r²SCAN+rVV10 gives a freestanding (-111)-oriented monoclinic HfO2 (P21/c) thin film with a thickness of 5 cation layers (NH3 uptake: 3 per 44 Å² per face) (remark: not checked against measurements) a mean bond length of O bound to 4 cations (at the surface) of 2.17 Å, a mean Bader charge of O bound to 4 cations (at the surface) of -1.35 e, a mean bond length of OH bound to 1 cation (at the surface) of 2.13 Å and a mean Bader charge of OH bound to 1 cation (at the surface) of -0.72 e.
harmonic transition-state theory on r²SCAN+rVV10//rev-vdW-DF2 gives the reaction Co(CH3CH(CH2)CH3)(tmeda)Cl* → Co(tmeda)Cl* + CH3CH(CH2)CH3* on Al/Co-terminated CoAl(110) (tmeda: tetramethylethylenediamine) (remark: the same calculation in rev-vdW-DF2 missed its lab check on barriers; the energy of spin polarization is rev-vdW-DF2's; may be too high, as its change with spin is borrowed; the barrier may be far too high, as the path may not begin at the reactant's lowest pose; the slab's lower magnetic state isn't used) a log10 of the backward rate constant in s⁻¹ (300 °C, per site at unit coverages) of -0.8.
CCSD(T)//ωB97X-D3(BJ) predicts that the gas-phase dissociation CH2C≡CH → CH2C + CH (parent molecule: propargyl radical) (remark: not checked against measurements) has a bond dissociation energy at 0 K of 6.63 eV.
r²SCAN+rVV10 predicts that a rutile TiO2 supercell (16 formula units) containing 1 oxygen vacancy and 2 Lu substituting for Ti (energetically preferred among sampled configurations, mechanically free, P1 structure) (remark: not checked against measurements; the rutile cell can't hold a distortion that may lower it; 4f levels left out) has a share of O in the valence band edge of 0.98, a share of Ti in the conduction band edge of 0.92 and a share of O in the conduction band edge of 0.07.
r2SCAN predicts that interstitial oxygen adjacent to interstitial oxygen in beta-Si3N4 (charge 0, on the N site with 3 Si at 1.73 to 1.74 Å, atom: O with 2 Si at 1.58 to 1.83 Å, part of the defect) has a Bader charge of O (ground state) of -1.60 e.
r²SCAN with semicore states predicts that an O atom (bonded to 1 In and 3 Zn at 1.88 to 2.22 Å) in amorphous In-Zn oxide (In:Zn = 1:5) (defect-free, quenched sample 1) (remark: such values missed their lab check; a learned potential made the glass) has a quadrupole coupling C_Q of ¹⁷O of 5.26 MHz.
r²SCAN-D4//ωB97X-D3(BJ) gives the gas-phase dissociative ionization e⁻ + THF → C4H7O (SMILES [CH]1CCCO1) + H⁺ + 2 e⁻ (parent molecule: tetrahydrofuran) a thermochemical threshold energy at 0 K of 17.31 eV.
PBEsol on HSE06 geometries gives an O vacancy (charge 0; 5.4 Å into the amorphous SiO2 from the interface at the Si face (0001) of 4H-SiC; nearest its centre are Si at 1.3 Å, Si at 1.4 Å and O at 2.3 Å) in a stack of N-incorporated SiO2 on the polar surfaces of 4H-SiC (remark: atoms' shifts narrowly missed their lab check; one small model of the interface) an initial-state O 1s binding-energy shift caused by the defect (one atom 2.9 Å from the defect's centre) of 0.14 eV, an initial-state Si 2p binding-energy shift caused by the defect (one atom 2.9 Å from the defect's centre) of 0.05 eV, an initial-state O 1s binding-energy shift caused by the defect (one atom 3.1 Å from the defect's centre) of 0.05 eV, an initial-state O 1s binding-energy shift caused by the defect (one atom 3.4 Å from the defect's centre, the lower in value of 2 sorts there) of -0.08 eV, an initial-state O 1s binding-energy shift caused by the defect (one atom 3.4 Å from the defect's centre, the higher in value of 2 sorts there) of -0.01 eV and an initial-state Si 2p binding-energy shift caused by the defect (one atom 3.5 Å from the defect's centre) of -0.02 eV.
r2SCAN predicts that cubic Al (space group Fm-3m) (uniaxial tension along [100] superimposed on a constant hydrostatic tensile stress of 2 GPa, other stress components relaxed, stress and strain relative to the hydrostatic state) has a volume change (at 1% tensile strain) of 0.4 %, a volume change (at 2.5% tensile strain) of 1.0 %, a volume change (at 5% tensile strain) of 2.2 %, a volume change (at 7.5% tensile strain) of 3.5 %, a volume change (at 10% tensile strain) of 5.0 % and a volume change (at 12.5% tensile strain) of 6.6 %.
r²SCAN+rVV10 on rev-vdW-DF2 geometries predicts that an ordered monolayer of the alkene C12H7F17 (Si-H* + R-CH=CH2 → Si-CH2CH2R*, R = 1H,1H,2H,2H-perfluorodecyl) on Si(111), with one H on each top Si atom (3.13 molecules per nm², 2 per cell) (remark: not checked against measurements) has a reaction energy per molecule (from the uncoated surface and the gas, negative if favourable) of -2.26 eV.
PBEsol predicts that a 4-atom Pt cluster on bare β-Mo2N(001) (minimum-energy configuration found, non-reacted with the surface) (remark: the same calculation in r2SCAN+rVV10 missed its lab check; a much lower form may have been missed; the program warned about an electronic state) has a binding energy per atom against free atoms (positive if bound) of 6.29 eV.
ωB97M-V//ωB97X-D3(BJ) gives the reactant complex of the gas-phase reaction MoOF4 + cyclo[NHSiH2NHSiH2] → Mo(cyclo[NSiH2NHSiH2])(OH)F4 (singlet; second reactant: a molecular model of a silazane ring of two Si; surface modeled: silicon nitride) (remark: not checked against measurements; a structure keeps a stray imaginary mode) an enthalpy at 298 K relative to the separated reactants of -41.8 kJ/mol.
scalar-relativistic CCSD(T) predicts that a neutral Ba atom interacting with a neutral W atom in vacuum (head-on impact, CM-frame energies, lowest electronic state obtained) (remark: not checked against measurements; lacks spin-orbit coupling, which matters here) has a distance of closest approach (at 10 eV) of 1.783 Å, a distance of closest approach (at 30 eV) of 1.555 Å and a distance of closest approach (at 100 eV) of 1.273 Å.
a collision-limit estimate on PBE0-D3(BJ) predicts that the gas-phase reaction GeMe3(hmds) → GeMe3 + hmds (hmds: bis(trimethylsilyl)amido) (remark: not checked against measurements) has a log10 of an upper bound on the high-pressure rate constant in s⁻¹ (200 °C) of -18.9, a log10 of an upper bound on the high-pressure rate constant in s⁻¹ (300 °C) of -11.9 and a log10 of an upper bound on the high-pressure rate constant in s⁻¹ (400 °C) of -7.0.
PBE0-D3(BJ)/SMD//B3LYP-D4 with 12 explicit outer waters predicts that the deprotonation of [NbOCl(OH)2(H2O)2] to [NbOCl(OH)3(H2O)]⁻ and H⁺ in aqueous solution (remark: the same calculation in ωB97M-V/SMD missed its lab check; the method's mean absolute error on like measurements is 2.2 log units) has a pKa at 25 °C of 1.2.
scalar-relativistic r²SCAN gives a neutral C atom interacting with a neutral Br atom in vacuum (lowest electronic state identified) a highest occupied orbital energy (0.9 Å apart) of -3.19 eV, a highest occupied orbital energy (1 Å apart) of -3.21 eV, a highest occupied orbital energy (1.1 Å apart) of -3.34 eV, a highest occupied orbital energy (1.2 Å apart) of -3.54 eV, a highest occupied orbital energy (1.3 Å apart) of -3.78 eV and a highest occupied orbital energy (1.4 Å apart) of -4.06 eV.